Calculated properties

rev-vdW-DF2//r2SCAN+rVV10 run on clean Cu(111), reaction HfCl4 → HfCl3* + Cl* at a full inhibitor layer of pyrrole (bound by pyrrole → C4H4N* + ½ H2; 4.0 per nm²), less one molecule per cell,, A = 1.48 nm² per cell (remark: not checked against measurements; the inhibitors move aside, over an unknown barrier) finished: energy of the adsorbed products relative to the separated reactants = -1.26 eV
rev-vdW-DF2//r2SCAN+rVV10 run on Si(110), with one H on each top Si atom, etch step (*Si)SiF3 + HF(g) + HF(g) → *SiH + HF(g) + SiF4(g) (HF breaking the last Si-Si back bond, with a second HF as the proton's relay; once the site has reacted with 2 HF), 1.25 nm² cell (remark: not checked against measurements; may include the relief of strain in an etched pit) finished: E(separated products) − E(separated reactants) = -2.44 eV, ΔE (separated reactants → adsorbed products) = -2.84 eV, energy to remove the two co-adsorbed product molecules to the gas phase = 0.40 eV
rev-vdW-DF2 run on the reaction Mo(CO)* → Mo* + CO* on Si-terminated hexagonal MoSi2(10-11) (remark: this method puts whole depositions too far uphill) finished: reaction energy relative to isolated adsorbed species, without coadsorbate interactions = 0.24 eV
RPBE//rev-vdW-DF2 run on reaction acac* → CH3C(O)CHC(CH2)O* + H* on Si-terminated CoSi2(111), acac: acetylacetonate (remark: not checked against measurements) finished: reaction energy relative to isolated adsorbed species, without coadsorbate interactions = -0.14 eV
rev-vdW-DF2 run on dissociation of adsorbed SiH2Br into adsorbed SiHBr and H on Mo(110) (remark: not checked against measurements) finished: reaction energy relative to isolated adsorbed species, without coadsorbate interactions = -0.44 eV
optB88-vdW//rev-vdW-DF2 run on reaction Ru(CH2CHCHCH2)(PhEt)* → Ru(CH2CHCHCH)(PhEt)* + H* on Ru(0001), PhEt: ethylbenzene (remark: this method puts whole depositions too far uphill) finished: reaction energy relative to isolated adsorbed species, without coadsorbate interactions = -0.86 eV
RPBE//rev-vdW-DF2 run on scission of SiHF* into SiF* and H* on the (011) face of IrSi terminated by Si (axes b < a < c) (remark: not checked against measurements) finished: reaction energy relative to isolated adsorbed species, without coadsorbate interactions = -0.01 eV
rev-vdW-DF2//r2SCAN+rVV10 run on amorphous SiO2 with a surface OH concentration of 4.1 per nm², reaction O-H* + (O)2SiCl2* → (O)3SiCl* + HCl (later ligand exchange; following O-H* + SiCl4 → O-SiCl3* + HCl and then O-H* + O-SiCl3* → (O)2SiCl2* + HCl; the grafted Si is bonded to two O of the surface), A = 1.45 nm² per surface cell (remark: not checked against measurements; may be largely strain; one patch of a glass that a learned potential made) finished: ΔE_rxn (separated products) = 1.01 eV, ΔE(ads. products), pre-desorption reaction energy = 0.75 eV, energy required to desorb the gaseous product = 0.25 eV